First-principles data

rev-vdW-DF2 run on ZrO₂(001) (monoclinic, clean surface), ordered monolayer of the amine C10H6F17N (R-NH2 → RNH2*, R = 1H,1H,2H,2H-perfluorodecyl), molecular coverage 3.73 nm⁻², 1 per periodic cell (remark: this kind of calculation missed its lab check; such changes were mostly too negative; the surface may rebuild to a lower form) finished: work function shift relative to the uncoated surface, from the vacuum potential step in the absence of band bending = -1.41 eV
optB88-vdW on rev-vdW-DF2 geometries run on pristine (111) facet of Ir, ordered monolayer of the carboxylic acid C7H5F9O2 (R-COOH → RCOO* + ½ H2, R = 1H,1H,2H,2H-perfluorohexyl), molecular coverage 2.24 nm⁻², 1 per periodic cell (remark: this kind of calculation missed its lab check; such changes were mostly too negative; noisy by about 0.05 eV) finished: work function shift relative to the uncoated surface = -1.06 eV
optB88-vdW on rev-vdW-DF2 geometries run on bare Ta(110), ordered monolayer of the phosphonic acid C12H24F3O3P (R-PO(OH)2 → RPO3H* + ½ H2, R = 12,12,12-trifluorododecyl), 4.35 molecules per nm², 1 per cell (remark: this kind of calculation missed its lab check; such changes were mostly too negative; noisy by about 0.05 eV) finished: work function shift relative to the uncoated surface = -0.67 eV
r²SCAN+rVV10 on rev-vdW-DF2 geometries run on pristine (0001) facet of Co, ordered monolayer of the phosphonic acid C7H9O3P (R-PO(OH)2 → RPO3H* + ½ H2, R = benzyl), molecular coverage 3.81 nm⁻², 2 per periodic cell (remark: this kind of calculation missed its lab check; such changes were mostly too negative) finished: work function shift relative to the uncoated surface = -1.89 eV
optB88-vdW on rev-vdW-DF2 geometries run on clean RuO₂(110), ordered monolayer of the thiol C18H38S (R-SH → RS* + H*, R = octadecyl, H* on a surface anion), molecular coverage 5.1 nm⁻², 2 per periodic cell (remark: this kind of calculation missed its lab check; r2SCAN+rVV10's magnetism here may be an artefact; such changes were mostly too negative; noisy by about 0.05 eV; without spin, though the layer may be magnetic) finished: work function shift relative to the uncoated surface = -2.07 eV
rev-vdW-DF2 run on bare Ag(111), ordered monolayer of the phosphonic acid C10H6F17O3P (R-PO(OH)2 → RPO3* + H2, R = 1H,1H,2H,2H-perfluorodecyl), 3.47 molecules per nm², 1 per cell (remark: this kind of calculation missed its lab check; such changes were mostly too negative) finished: work function shift relative to the uncoated surface = 2.12 eV
BEEF-vdW on rev-vdW-DF2 geometries run on pristine (111) facet of Pd, ordered monolayer of the phosphonic acid C8H19O3P (R-PO(OH)2 → RPO3H* + ½ H2, R = octyl), molecular coverage 4.36 nm⁻², 2 per periodic cell (remark: this kind of calculation missed its lab check; r2SCAN+rVV10's magnetism here may be an artefact; such changes were mostly too negative) finished: work function shift relative to the uncoated surface = -1.11 eV
rev-vdW-DF2 run on (0001)-oriented alpha-quartz SiO₂ substrate with 9.7 geminal surface hydroxyls per nm², ordered monolayer of the aminosilane C15H36N2Si (O-H* + R-SiMe2(NMe2) → O-SiMe2R* + HNMe2, R = 11-aminoundecyl), molecular coverage 3.25 nm⁻², 2 per periodic cell (remark: this kind of calculation missed its lab check; such changes were mostly too negative) finished: work function shift relative to the uncoated surface, from the vacuum potential step in the absence of band bending = -0.93 eV
BEEF-vdW on rev-vdW-DF2 geometries run on pristine (010) surface of β-Ga₂O₃, ordered monolayer of the phosphonic acid C12H27O3P (R-PO(OH)2 → RPO3H* + H*, R = dodecyl, H* on a surface anion), molecular coverage 1.46 nm⁻², 1 per periodic cell (remark: this kind of calculation missed its lab check; such changes were mostly too negative; protons moved, so the layer isn't quite the equation's product) finished: work function shift relative to the uncoated surface, from the vacuum potential step in the absence of band bending = 0.27 eV
r²SCAN+rVV10 on rev-vdW-DF2 geometries run on pristine (111) facet of Ni, ordered monolayer of the phosphonic acid C8H19O3P (R-PO(OH)2 → RPO3H* + ½ H2, R = octyl), molecular coverage 3.85 nm⁻², 1 per periodic cell (remark: this kind of calculation missed its lab check; such changes were mostly too negative) finished: work function shift relative to the uncoated surface = -1.09 eV
r²SCAN+rVV10 on rev-vdW-DF2 geometries run on clean ZrN(100), ordered monolayer of the thiol C18H38S (R-SH → RS* + ½ H2, R = octadecyl), molecular coverage 4.77 nm⁻², 1 per periodic cell (remark: this kind of calculation missed its lab check; such changes were mostly too negative) finished: work function shift relative to the uncoated surface = 1.05 eV
rev-vdW-DF2 run on HfO₂(001) (monoclinic, clean surface), ordered monolayer of the sulfonic acid C10H5F17O3S (R-SO3H → RSO3* + H*, R = 1H,1H,2H,2H-perfluorodecyl, H* on a surface anion), molecular coverage 1.9 nm⁻², 1 per periodic cell (remark: this kind of calculation missed its lab check; such changes were mostly too negative; the surface may rebuild to a lower form; includes a rearrangement of the surface) finished: work function shift relative to the uncoated surface, from the vacuum potential step in the absence of band bending = -0.32 eV